Calculated properties

RPBE ΔSCF on r²SCAN+rVV10 geometries gives a Ru atom (in C14H16Ru; bonded to 10 C, and to Ru of the surface) of reacted Ru(EtCp)2 (split into C14H16Ru (on Ru) and 2 × H (on Ru)) on bare Ru(0001) surface (coverage 0.99 per nm²) (remark: its lab check passed, but had no case like this; other products may be lower; less sure for a transition metal in a compound) a Ru 3d5/2 core-level binding energy relative to EF (calibrated against one experimental peak) of 280.37 eV and a ΔBE(Ru 3d5/2) vs. the substrate peak of 0.37 eV.
harmonic transition-state theory on rev-vdW-DF2 predicts that the elementary step Al(N(CH3)2)3* + CuI* → Al(N(CH3)2)3I* + Cu* on the Al termination of θ-CuAl2(001) (remark: this method missed its lab check on barriers; the surface itself rearranges; the saddle is only one stage's, and another may be higher; DFT didn't follow the whole path) has a log10 of the reverse rate coefficient in s⁻¹ per surface site at 300 °C, for unit coverages of the reacting species of 3.4.
HSE06 (partly with r²SCAN force constants) + T-matrix and Boltzmann transport predicts that interstitial Li in 4H-silicon carbide (4H polytype, charge +1, no free-carrier scattering, 1e20 defects/cm³, averaged over directions) (remark: the same calculation in r2SCAN missed its lab check on dopants that give free carriers; the defect's scattering is probably a little low) has a lattice thermal conductivity (LTC) at T = 200 K of 763 W/(m·K), a lattice thermal conductivity (LTC) at T = 400 K of 253 W/(m·K) and a lattice thermal conductivity (LTC) at T = 600 K of 153 W/(m·K).
PBE0-D3(BJ)/SMD//B3LYP-D4 gives the aqueous cleavage of the Si-O bond of Si(CH=CH2)(OH)2-OSiH3 (a cluster model of a low-k film or a silane's monolayer) by HF2⁻ (3 further explicit waters, etchant at 1 mol/L, associative path) (remark: this method missed its lab check) an effective activation Gibbs energy at 25 °C (maximum rise above the lowest preceding minimum, reactants included) of 53.5 kJ/mol and a log10(k_Eyring/s⁻¹) per bond at 25 °C with 1 mol/L etchant of 3.4.
r²SCAN+rVV10 gives a Mo self-adatom on Mo(110) with 25 at.% Pt in the outermost layer (remark: not checked against measurements; the added element's arrangement is assumed) a hopping barrier along the easiest diffusion direction of 0.975 eV and a barrier for replacement of a surface-layer atom by the adatom (exchange process) of 1.144 eV.
B2GP-PLYP-D3(BJ)//ωB97X-D3(BJ) predicts that the gas-phase dissociative electron attachment e⁻ + MoCp(allyl)(CO)2 → Mo(allyl)(CO)2⁻ + Cp (remark: not checked against measurements) has a reaction threshold energy from thermochemistry at 0 K of 3.14 eV.
LAK on r²SCAN geometries predicts that an In atom (bonded to 5 O; 3.65 Å from the defect) at an O vacancy (charge 0; the missing O was bonded to 1 Ga and 2 Zn; nearest metals Zn at 1.5 Å, Ga at 1.7 Å, Zn at 1.9 Å, Zn at 3.2 Å and Zn at 3.5 Å) in amorphous InGaZnO4 (cooled at 3 K/ps) (remark: such values missed their lab check, which had only other elements; a learned potential made the glass) has an indium-115 quadrupolar coupling C_Q of 239 MHz.
r²SCAN with spin–orbit coupling + Boltzmann transport with a constant mean free path gives Zr5Ni4Al in P4/m (r2SCAN structure) (remark: the same calculation in r2SCAN missed its lab check) an initial slope dρ_H/dB of the ordinary Hall resistivity for B ∥ a at 295 K (negative if electron-like) of 5.35 ×10⁻¹⁰ m³/C, an ordinary Hall coefficient R0 in the low-field limit (T = 295 K, H ∥ c, negative for electrons) of 1.60 ×10⁻¹⁰ m³/C and a directionally averaged low-field Hall coefficient R0 at T = 295 K of 4.10 ×10⁻¹⁰ m³/C.
DFT-HSE06 gives a Si vacancy in Si (silicon) (in its lowest form at each charge) a (2+/1+) charge transition level above the VBM of 0.09 eV, a rate of change with pressure of ET − EV for the (+2/+1) level of -38 meV/GPa and a pressure dependence of the (+2/+1) level depth below EC, d(EC − ET)/dP of 20 meV/GPa.
r²SCAN + Landauer transport predicts that the Σ57 (558)[1-10] symmetric tilt grain boundary in bcc Nb (remark: this method missed its lab check; may not be converged) has a specific resistance of 0.504 fΩ m², a mean electron reflection probability of 48.6 % and an area-normalised Landauer conductance, G/A of 0.9644 ×10¹⁵ S/m².
DFT-PBEsol predicts that Cu_3/ML-MoTe2 (ML = monolayer) (lowest form found, unreacted with the surface) (remark: the same calculation in r2SCAN+rVV10 missed its lab check) has a binding energy per atom relative to isolated adatoms (positive = bound) of 0.52 eV, an E_(N−1) + E1 − EN (adsorbed clusters and isolated adatom) of 0.87 eV, an energy per atom above the bulk-metal reference of 1.81 eV and a mean adsorption energy per atom relative to free atoms (positive = exothermic) of 2.27 eV.
PBE0-D3(BJ)//ωB97X-D3(BJ) predicts that the gas-phase DEA reaction InH2Br + e⁻ → InH2 + Br⁻ (remark: not checked against measurements) has a reaction threshold energy from thermochemistry at 0 K of 0.39 eV.
rev-vdW-DF2//r²SCAN+rVV10 predicts that the reaction H2(g) + Cl* → H* + HCl(g) (exchange with a surface group; the molecule's H atom bonds to the surface group's Cl atom, and the rest of the molecule stays on the surface) at a surface Ga atom on otherwise clean GaN(11-20) surface (a neighbouring N bears H, 1.14 nm² cell) (remark: not checked against measurements) has a pre-reaction adsorption energy, negative when bound of -0.12 eV, an energy change on going from the separated reactants to the separated products of 1.10 eV, an E(adsorbed products) − E(separated reactants), before desorption of 0.47 eV and a desorption energy of the volatile product of 0.62 eV.
DFT-HSE06 gives interstitial Si in ferroelectric orthorhombic zirconium dioxide (remark: this charge state isn't settled) a nearest-neighbor Si-O distance (charge state +4) of 1.75 Å, a nearest-neighbor Si-O distance (charge state +2) of 1.71 Å, a nearest-neighbor Si-O distance (charge state +1) of 1.67 Å, a nearest-neighbor Si-O distance (charge state 0) of 1.69 Å and a nearest-neighbor Si-O distance (charge state -2) of 1.76 Å.
optB88-vdW//rev-vdW-DF2 gives the reaction AlH2(Cp)* → AlH(Cp)* + H* on Al-terminated RuAl(100) (remark: the same calculation in rev-vdW-DF2 missed its lab check; the saddle has no imaginary mode on a rigid slab) an activation energy (Ea) relative to the adsorbed reactant state of 0.99 eV and an ETS − E(gas-phase reactant) of -1.51 eV.
optB88-vdW//rev-vdW-DF2 predicts that the (213) surface of Al3Ti in I4/mmm (outer planes as cut: Al/Al/Al/Ti at depths of 0.0/0.4/0.7/1.1 Å, axes: 3.8 × 3.8 × 8.6 Å) (remark: not checked against measurements) has an E_vac − EF of 4.3 eV.
harmonic transition-state theory on r²SCAN+rVV10//rev-vdW-DF2 gives the reaction Cu(CH3CH(CH3)NC(CH3)NC(CH3)CH3)* → Cu* + CH3CH(CH3)NC(CH3)NC(CH3)CH3* on Cu(111) (remark: the same calculation in rev-vdW-DF2 missed its lab check on barriers) a log10 of the forward rate constant in s⁻¹ at 200 °C of 1.5, a log10 of the forward rate constant in s⁻¹ at 300 °C of 3.0, a log10 of the forward rate constant in s⁻¹ at 400 °C of 4.1 and a log10 of the reverse rate coefficient in s⁻¹ per surface site at 300 °C, for unit coverages of the reacting species of 10.8.
r²SCAN ΔSCF predicts that Hf replacing Si in β-silicon nitride (charge 0, atom: N with 2 Si at 1.71 Å and 1 Hf at 2.00 Å, 2.0 Å from the defect) (remark: such values missed their lab check) has a N 1s core-level shift relative to the same site in the perfect crystal of -0.56 eV, a N 1s binding energy minus its site-averaged value in the defect-free lattice of -0.46 eV, an initial-state term of ΔEB(N 1s) (defective minus perfect crystal, same site) of -0.35 eV and a final-state relaxation contribution to the N 1s BE shift from the perfect-lattice value at the same site of -0.21 eV.
DFT-r2SCAN predicts that Sn hopping between interstitial positions in GaAs (gallium arsenide) (path: the lowest for long-range travel, charge +2) (remark: a rival form or path lies close; this method missed its lab check) has a diffusion barrier at -1.5% volume change under isotropic (hydrostatic) strain of 1.239 eV, a diffusion barrier at +1.5% volume change under isotropic (hydrostatic) strain of 1.250 eV, an Em at -2% biaxial (001) in-plane strain, most favourable orientation of 1.131 eV, an Em at +2% biaxial (001) in-plane strain, most favourable orientation of 1.187 eV, a migration energy at -1% strain under uniaxial stress along [110], most favorable orientation of 1.209 eV and a migration energy at +1% strain under uniaxial stress along [110], most favorable orientation of 1.226 eV.
r²SCAN+rVV10 gives a shorted capacitor of wurtzite Al0.67Sc0.33N (0001) on Pt(111) and under Al(111) (8 cation planes thick, ordered alloy with zigzag chains of the rarer cation, fcc Pt and fcc Al strained to fit the film, abrupt single-domain model, polarized toward the top interface) (remark: not checked against measurements) an E⊥ in the film (normal to the film plane, negative if opposing P) of -4.1 MV/cm.
harmonic transition-state theory on r²SCAN+rVV10//rev-vdW-DF2 gives CH3OH(ads) → CH3O(ads) + H(ads) on Si-terminated PtSi(011) (axes b < a < c) (remark: the same calculation in rev-vdW-DF2 missed its lab check on barriers) a log10 of the forward rate constant in s⁻¹ at 200 °C of 10.6, a log10 of the forward rate constant in s⁻¹ at 300 °C of 11.0, a log10 of the forward rate constant in s⁻¹ at 400 °C of 11.2, a log10 of the reverse rate coefficient in s⁻¹ per surface site at 300 °C, for unit coverages of the reacting species of -4.3 and a log10 of the reactive uptake coefficient per gas-surface collision at T = 300 °C of 0.0.
RPBE//rev-vdW-DF2 predicts that the surface reaction CH3N(CH2)CH3_ads → CH3N(CH)CH3_ads + H_ads on RhAl(110), Al/Rh termination (remark: not checked against measurements) has a ΔEr (each adsorbed species calculated separately) of -0.10 eV.
DFT-r2SCAN gives interstitial Au in monoclinic hafnia (net spin 0 μB at charge +1 and 1 μB at charge 0) (remark: one charge is never the lowest (negative U); the host also self-traps holes; such barriers missed their lab check, and real ones can be far lower) a classical hole capture barrier at charge 0 from the configuration coordinate diagram of 1.26 eV and an activation barrier for capture of a hole at charge 0, Marcus model of 0.97 eV.
ωB97M-V//ωB97X-D3(BJ) predicts that gaseous MoHCl (name: chlorohydridomolybdenum) has a spin multiplicity of the ground state of 5.